| crystal | space group | system | functional | remark | result |
|---|---|---|---|---|---|
| amorphous SiO2 after drying, with 1.4 free OH/nm² and exposed, strained Si centers | - | reacted MeCHO (inserted into a surface Si-O bond), adsorbate coverage of 0.69 per nm² | r2SCAN on r2SCAN+rVV10 geometries | one small patch, and a learned potential made the glass; the surface is metastable, as it has a lower form; other products may be lower | adsorbate-induced VL shift vs. the surface before adsorption -0.22 eV |
| Rh5Ga2As | Pbam | r²SCAN geometry, c < a < b setting | r2SCAN + SOC | - | ballistic conductance per unit area across the (001) plane 0.482 ×10¹⁵ S/m²; ballistic conductance per unit area across the (100) plane 0.377 ×10¹⁵ S/m²; ballistic conductance per unit area across the (010) plane 0.354 ×10¹⁵ S/m²; ballistic conductance per unit area across the (110) plane 0.373 ×10¹⁵ S/m²; ballistic conductance per unit area across the (101) plane 0.441 ×10¹⁵ S/m²; ballistic conductance per unit area across the (011) plane 0.468 ×10¹⁵ S/m² |
| wurtzite AlN doped with Sc (41.7% of all cation sites), with the dopants restricted to alternating c-planes | - | no applied stress or strain, modeled with an Al28Sc20N48 cell | r2SCAN+rVV10 | - | crystal density 3.372 g/cm³; effective frequency of polar phonons polarised perpendicular to c 594 cm-1; effective polar-mode frequency along the c-axis 519 cm-1 |
| the reaction NH2N* → NHN* + H* on Ru(0001) | - | - | harmonic transition-state theory on r2SCAN+rVV10//rev-vdW-DF2 | the same calculation in rev-vdW-DF2 missed its lab check on barriers | base-10 logarithm of the forward reaction rate constant in s⁻¹ at 200 °C 3.4; base-10 logarithm of the forward reaction rate constant in s⁻¹ at 300 °C 5.2; base-10 logarithm of the forward reaction rate constant in s⁻¹ at 400 °C 6.5; log10 kb (s⁻¹ per site, unit coverages) at 300 °C 3.5 |
| gas-phase abstraction CuI + H → Cu + HI | - | - | transition-state theory with Eckart tunneling on ωB97M-V//ωB97X-D3(BJ) | not checked against measurements; in ωB97M-V at 300 °C it's limited by collisions, so only an upper bound; overstated, as the saddle lies below the reactants; the pair may be trapped as a complex | log10 P_rxn (per collision, T = 100 °C, high-pressure limit) 0.0; log10 P_rxn (per collision, T = 200 °C, high-pressure limit) 0.0; log10 P_rxn (per collision, T = 300 °C, high-pressure limit) -0.1; log10 P_rxn (per collision, T = 400 °C, high-pressure limit) -0.1 |
| dimerized Si(100)-(2×1), θ(H) = 1 ML, one H on every dimer atom | - | reaction Si-H* + Ti(NMe2)4 → Si-Ti(NMe2)3* + HNMe2 (ligand exchange on a hydrogen-ended surface), lateral cell area of 1.18 nm² | ωB97M-V//r2SCAN+rVV10 | not checked against measurements; a lower path may exist | activation energy from the adsorbed state 0.85 eV; apparent activation energy (TS relative to the separated reactants) 0.09 eV; energy barrier of the reverse surface reaction, from adsorbed products 0.54 eV; overall kinetic barrier for reaction and desorption (largest cumulative climb between any state and a later one) 0.85 eV |
| electron-attachment-induced cleavage of vapor-phase CHFCl2 into neutral CHFCl and the atomic chlorine anion | - | - | B2GP-PLYP-D3(BJ)//ωB97X-D3(BJ) | not checked against measurements | thermodynamic threshold (T = 0 K) -0.20 eV |
| dissociation of GeFI3 into GeI3 and F in the gas phase | - | - | CCSD(T)//ωB97X-D3(BJ) | not checked against measurements | energy required to break the bond at T = 0 K 4.86 eV |
| amorphous phase of In-Ga-Zn-O with 1:1:2 cation stoichiometry | - | random atom, no defects | r2SCAN ΔSCF | not checked against measurements; a learned potential made the glass | site-averaged Ga 2p CLS (12 sites, site BE minus mean Ga BE in the defect-free film) -0.01 eV; XPS binding-energy shift of Ga 2p from the gallium average in the defect-free film (lowest value among 12 sites) -0.41 eV; ΔBE(Ga 2p) relative to the Ga mean in the defect-free film (max of 12 sites) 0.42 eV; intersite spread in the chemical shift of the Ga 2p photoelectron binding energy (1σ, 12 sites) 0.25 eV; Ga 2p BE shift vs. the defect-free film's Ga mean (average of the 8 sites with 4 O as bonded neighbors) -0.03 eV; Ga 2p BE shift vs. the defect-free film's Ga mean (average of the 4 sites with 5 O as bonded neighbors) 0.04 eV |
| amorphous oxide of In and Zn in the atomic ratio 2:1 | - | O atom (of a hydroxyl; neighbours In at 2.18 Å (which has 5 O), In at 2.30 Å (6 O), In at 2.63 Å (6 O); H at 0.978 Å; 0.98 Å from the defect) at interstitial H (charge +1; as a hydroxyl; nearest metals Zn at 2.7 Å, In at 2.7 Å, In at 2.9 Å, Zn at 3.0 Å and In at 3.2 Å) | LAK on r2SCAN geometries | such values missed their lab check; a learned potential made the glass | ¹⁷O NMR quadrupolar coupling parameter C_Q -5.83 MHz; EFG asymmetry parameter η 0.08 |
| Ru2Si | Pnma | (100) top surface, current in that plane and perpendicular to [010], single crystal with fully diffuse surfaces | r2SCAN + a Boltzmann size-effect model | not checked against measurements; its bulk resistivity comes from a calculation that missed its lab check | thin-film resistivity at 295 K and 5 nm thickness 54.3 micro-ohm cm; thin-film resistivity at 295 K and 10 nm thickness 50.2 micro-ohm cm; thin-film resistivity at 295 K and 20 nm thickness 48.3 micro-ohm cm |
| amorphous Ga2O3 | - | Ga atom (bonded to 4 O at 1.84 to 1.87 Å), defect-free, quenched sample 1 | HSE06 on r2SCAN geometries | such values missed their lab check; a learned potential made the glass; the sign means little, as η is near 1 | ⁷¹Ga quadrupole coupling C_Q (eQV_zz/h) 13.4 MHz |
| rutile-type TiO2 | - | (100) film strained 50% of the way to the lattice of RhO2, space group Pnn2 | HSE06 on r2SCAN+rVV10 geometries | not checked against measurements | calculated electronic band gap 3.42 eV |
| gas-phase dissociative ionization e⁻ + Ti(OiPr) → Ti + OiPr⁺ (rearranged) + 2 e⁻ | - | - | PBE0-D3(BJ)//ωB97X-D3(BJ) | not checked against measurements; a ground state's spin is unsure | thermodynamic threshold (T = 0 K) 9.86 eV |
| polar orthorhombic (Pca21) Hf0.5Zr0.5O2 with Ba on 3.12% of the cation sites and compensating vacancies on 1.56% of the O sites | - | (001) film at +3% biaxial strain, one quasi-random Zr16Hf15BaO63 cell | PBEsol | not checked against measurements | ⟨ε^S⟩, static relative permittivity 30.3; low-frequency dielectric constant along the growth direction at constant strain 31.8; mean optical dielectric constant 5.26; static relative permittivity εr along the long axis a at constant strain 23.6; low-frequency dielectric constant along [010], clamped cell 35.5; static dielectric constant parallel to the polarization axis c at constant strain 31.8 |
| HfO2 | Pca21 | interstitial H next to interstitial O, charge 0, spin 1/2, about C1 symmetry | HSE06 | this charge is never the stable one; the electron may be partly the host's own | summed spin population Σρ(H) 0.00 electrons; summed spin population Σρ(Hf) -0.03 electrons; summed spin population Σρ(O) 1.02 electrons |
| acetic acid adsorbed on Co(0001), with a full layer of H in fcc hollows | - | coverage 1.19 per nm², intact | vdW-DF2 | not checked against measurements | ΔE_ads (negative means binding) -0.30 eV |
| wurtzite gallium(III) nitride | P6_3mc | native N interstitial, defect charge +2, near-Cs geometry, strictly C1 | RPBE at r2SCAN's lattice | - | N-N bond distance at the defect site 1.202 Å |
| amorphous phase of In-Ga-Zn-O with 10:1:1 cation stoichiometry | - | O atom (bonded to 4 In; 3.76 Å from the defect) at interstitial H (charge -1; as a hydroxyl; nearest metals In at 2.6 Å, Zn at 2.6 Å, In at 2.7 Å, In at 2.8 Å and Zn at 2.9 Å) | HSE06 on r2SCAN geometries | such values missed their lab check; a learned potential made the glass; it may ionize in a larger cell; metals trap two of the electrons, and in HSE06 such forms are almost never as stable as charge +1 | ¹⁷O NMR quadrupolar coupling parameter C_Q 1.86 MHz |
| protonolysis reaction NbCl5 + (CH3)2NNH2 → Nb(CH3N(CH3)NH)Cl4 + HCl in the gas phase | - | - | ωB97M-V//ωB97X-D3(BJ) | - | ratio of the Eckart tunneling-corrected to the uncorrected rate constant for the highest TS at 100 °C 1; ratio of the Eckart tunneling-corrected to the uncorrected rate constant for the highest TS at 200 °C 1; ratio of the Eckart tunneling-corrected to the uncorrected rate constant for the highest TS at 300 °C 1; ratio of the Eckart tunneling-corrected to the uncorrected rate constant for the highest TS at 400 °C 1 |
| B on Si's site with added H near the interface of HfO2/SiO2 on Si0.75Ge0.25(001) strained to Si | - | 3.1 Å into the Si0.75Ge0.25 from interface 1, the upper (001) face of Si0.75Ge0.25 against SiO2 | HSE06 | one site in one model; not checked against measurements | ΔE_rxn for passivation at EF = (EC + EV)/2 of Si0.75Ge0.25 (molecular H2 reservoir, negative = exothermic) 0.55 eV |
| pristine Mo(110) | - | MoCl5 adsorbed on a full inhibitor layer of hexanethiol (bound by HexSH → C6H13* + S* + ½ H2; 2.6 per nm²), less one molecule per cell,, slab cell with a surface area of 1.54 nm² | r2SCAN+rVV10 | not checked against measurements | molecular adsorption energy (negative if bound) -6.31 eV |
| H adsorbed on clean Cu(111), coverage 18.2 nm⁻² | - | A = 0.66 nm² per surface cell | r2SCAN+rVV10 | from a provisional projection | back-bond strength as mean ICOHP before modification, Cu–Cu bonds that stay intact at surface Cu bonding to 3 added H -0.86 eV; post-modification mean ICOHP of surviving Cu-Cu back bonds at surface Cu bonded to 3 added H -0.67 eV |
| CdTe (cadmium telluride) | F-43m | γ-line for a rigid shift of 1/6[11-2] on the (111) plane, glide set, p = 10×10²⁰ cm⁻³ | HSE06 on r2SCAN geometries | not checked against measurements | unstable stacking energy, atoms relaxed only perpendicular to the fault plane 397 mJ/m²; γ-surface energy at the full slip vector, atoms relaxed only perpendicular to the slip plane 9.8 mJ/m² |
| amorphous phase of In-Ga-Zn-O with 4:2:3 cation stoichiometry | - | O atom (bonded to 2 In, 1 Ga and 1 Zn; 3.22 Å from the defect) at interstitial H (charge -1; as H on metal; nearest metals In at 1.7 Å, In at 2.4 Å, In at 3.1 Å, Zn at 3.3 Å and Zn at 3.6 Å) | r2SCAN | not checked against measurements; a learned potential made the glass; usually not the lowest form at this charge; without the cell's charged background, about 0.2 eV higher per unit of positive charge; with the core hole its sign may differ | O 1s binding energy shift without final-state effects, relative to the O average in the defect-free film -0.18 eV; initial-state O 1s core-level binding energy shift relative to the same atom in the defect-free structure -0.04 eV |
| Dy2O3 (dysprosium(III) oxide) | Ia-3 | substitutional Y on the Dy site, Wyckoff 8a site, 6-fold coordinated by O, mean neighbour distance 2.28 Å | r2SCAN | this charge state isn't settled | dNN(Y–O) at q = +1 2.21 Å; off-centre displacement of the Y atom at charge +1 0.09 Å |
| amorphous oxide of In and Zn in the atomic ratio 1:3 | - | In atom (bonded to 4 O; to 5 O without the defect; 2.65 Å from the defect) at an O vacancy holding one H (charge +1; as H on metal; the missing O was bonded to 1 In and 3 Zn; nearest metals Zn at 1.9 Å, Zn at 1.9 Å, Zn at 2.5 Å, In at 2.7 Å and In at 3.3 Å) | LAK on r2SCAN geometries | such values missed their lab check, which had only other elements; a learned potential made the glass; the structure isn't a minimum in HSE06 | ¹¹⁵In NQCC (C_Q) -239 MHz |
| gaseous Nb(SH)3 | - | name: tris(sulfanyl)niobium | B2GP-PLYP-D3(BJ)//ωB97X-D3(BJ) | not checked against measurements | anion vertical detachment energy (after anion rearrangement) 2.25 eV |
| ScAl7N8 | Cm | Zn on Sc's site, an ordered alloy | HSE06 | the host's gap may be too narrow; not checked against measurements | (0/1-) acceptor level above the valence band 1.11 eV; (0/1-) acceptor level below the conduction band 4.27 eV |
| isolated system of one neutral boron atom and one neutral lanthanum atom | - | lowest-lying electronic state obtained | scalar-relativistic r2SCAN | - | HOMO level at 1.6 Å separation -3.82 eV; HOMO level at 1.8 Å separation -3.25 eV; HOMO level at 2 Å separation -3.03 eV |
| In2O3(111) (bixbyite, Ia-3, fluorinated surface, 3.4 F/nm²) | - | reaction In* + F* + Hhfac(g) → In(hfac)* + HF(g) at a top In atom (originally bonded to 3 O and 3 F), A = 1.78 nm² per surface cell | HSE06-D3(BJ)//r2SCAN+rVV10 | not checked against measurements; a state may be metastable | reaction energy ΔE for taking up the ligand -0.07 eV |
| an isolated pair of neutral Be and Ti atoms | - | lowest electronic state found, spin-unrestricted | scalar-relativistic Hartree-Fock | unlike r2SCAN's | excess of α over β electrons at an interatomic distance of 0.1 Å 4; excess of α over β electrons at an interatomic distance of 0.15 Å 0.00; excess of α over β electrons at an interatomic distance of 0.2 Å 0.00; excess of α over β electrons at an interatomic distance of 0.25 Å 0.00; excess of α over β electrons at an interatomic distance of 1.4 Å 4; excess of α over β electrons at an interatomic distance of 1.8 Å 6 |